Cu1 Fe1 O4 Si1 in Fdd2, #43 by r2SCAN+rVV10 → splitting of the conduction edge between the spins 0.00 eV
Mn3 Ni1 S4 in Fmm2, #42 by r2SCAN+rVV10 → splitting of the conduction edge between the spins 0.76 eV
Al2 Cr1 Se4 in I-4, #82 by DFT (r2SCAN) → splitting of the conduction edge between the spins 1.57 eV